DFT results

Task: estimate the transition-state theory on HSE06-D3(BJ)//r2SCAN+rVV10 result for the reaction [C5H5N]H* + Ru(EtCp)2 → [C5H5N]Ru(EtCp)* + EtCpH (Ru(EtCp)2 = bis(ethylcyclopentadienyl)ruthenium) at a full inhibitor layer of pyridine (bound by pyridine + H* → C5H6N*; 1.4 per nm²), less one molecule per cell, on a-TiO<sub>2</sub> with a surface OH coverage of 4.1 per nm² (1.46 nm² supercell, gas pressure 10 Pa) (remark: not checked against measurements; one patch of a glass that a learned potential made; with estimated vibrations).
Answer: log10 of the forward rate constant from the adsorbed state (s⁻¹) at 250 °C -8.4

Q: What does r2SCAN+rVV10//rev-vdW-DF2 give for Al(CH<sub>3</sub>)<sub>2</sub>Cl* dissociation into Al(CH<sub>3</sub>)Cl* and CH<sub>3</sub>* on the Al/Ni-terminated NiAl(110) surface (remark: this method puts whole depositions too far uphill)?
A: The ΔE<sub>r</sub> (each adsorbed species calculated separately) is -0.17 eV.

Q: What does r2SCAN+rVV10 give for Cr single atom on suspended monolayer h-BN with a single V_N defect (at its adsorption site for approach from above)?
A: The q<sub>Bader</sub>(Cr) is 0.52 e, the atomic moment of chromium by Hirshfeld analysis is 2.78 μB, the net spin moment is 3 μB and the shortest chromium–boron distance is 2.03 angstrom.

Task: estimate the PBEsol (partly with r2SCAN force constants) + T-matrix and Boltzmann transport result for the O vacancy in B4 zinc monoxide (charge state +2, free-carrier scattering neglected, directionally averaged) (remark: the same calculation in r2SCAN missed its lab check on dopants that give free carriers; the defect's scattering is probably a little low; a lower structure may have been missed; this charge state may not be the stable one).
Answer: defect concentration n<sub>d</sub> that lowers κ<sub>L</sub> by 10% at 300 K 8.2e+18 cm^-3 and defect concentration n<sub>d</sub> that lowers κ<sub>L</sub> by 50% at 300 K 1.5e+20 cm^-3

Q: What does DFT (r2SCAN) give for a rocksalt (RS) Al<sub>0.67</sub>Sc<sub>0.33</sub>N supercell with 12.5 substitutional Ca atoms per 100 cation sites and 4.17 compensating vacancies per 100 N sites (zero stress, one Al<sub>26</sub>Sc<sub>16</sub>Ca<sub>6</sub>N<sub>46</sub> special quasirandom structure (SQS)) (remark: the same calculation in r2SCAN+rVV10 missed its lab check)?
A: The energy relative to the wurtzite phase is 118.6 meV per formula unit.

Q: What does r2SCAN-D4//ωB97X-D3(BJ) give for the gas-phase dissociative ionization e⁻ + CaI → Ca⁺ + I + 2 e⁻ (remark: not checked against measurements)?
A: The thermochemical threshold E<sub>th</sub>(0 K) is 9.01 eV.

Q: What does HSE06 (relaxed in HSE06) give for N on O's site in amorphous Ga2O3 (at an O site originally bonded to Ga at 1.83 Å, Ga at 1.93 Å, Ga at 1.95 Å) (remark: a learned potential made the glass; not checked against measurements, and a related check on crystals missed; the RPA puts such levels lower in energy; one site in one model)?
A: The (-1/+1) CTL below the CBM is 1.64 eV.

Task: estimate the HSE06 on r2SCAN geometries result for one extra Cu atom in amorphous SiC:H containing 42% H (charge state q = +1, electron chemical potential at midgap, average over the cells' most stable sites) (remark: not checked against measurements; the glass is a bond-switching model).
Answer: solution energy relative to a free Cu atom -0.87 eV

Q: What does r2SCAN ΔSCF on r2SCAN+rVV10 geometries give for an O atom (bonded to C; one of 5 alike) of intact adsorbed W(CO)6 on bare a-InGaZnO<sub>4</sub> (adsorbed at a surface density of 0.86 × 10¹⁴ per cm²) (remark: its lab check passed, but had no case like this; one small patch, and a learned potential made the glass; a bond of the surface opens)?
A: The O 1s BE (vs. E<sub>vac</sub> of the adsorbate-free surface, one-point calibration to experiment) is 539.20 eV, the O 1s BE shift from the substrate signal is 3.16 eV, the initial-state contribution to the O 1s core-level shift relative to the substrate peak is 2.78 eV and the O 1s final-state shift vs. the substrate line is 0.38 eV.

Task: estimate the ωB97M-V/SMD//B3LYP-D4 with 12 explicit outer waters and a learned potential's vibrations result for the aqueous conversion of [Fe(NH3)5(H2O)]³⁺ (octahedral, doublet) to [Fe(NH3)5(H2O)]³⁺ (octahedral, sextet) (remark: not checked against measurements; unsure by about 10 kJ/mol).
Answer: Gibbs energy change under standard-state conditions at 25 °C 29.0 kJ mol⁻¹

Q: What does transition-state theory on rev-vdW-DF2 on r2SCAN+rVV10 geometries give for one Ar atom in fluorine-doped silicate glass (SiOF) with 7 at% F (Si<sub>36</sub>F<sub>8</sub>O<sub>68</sub> supercell) (remark: not checked against measurements; the glass is a bond-switching model; may hold only below about 10^5 Pa; uncertain by an order of magnitude or more; a real film may be far more permeable)?
A: The common logarithm of the infinite-dilution permeability in mol m⁻¹ s⁻¹ Pa⁻¹ at T = 25 °C (median of 5 supercells) is -26.8.

Task: estimate the r2SCAN+rVV10 result for Si<sub>2</sub>Cl<sub>6</sub> adsorbate on Si(110) with a complete Si–H termination layer (coverage 0.80 × 10¹⁴ cm⁻², molecular state).
Answer: total Bader charge summed over the adsorbate atoms, net of nuclear charge -0.02 e and shift in the local vacuum level above the surface upon adsorption -0.02 eV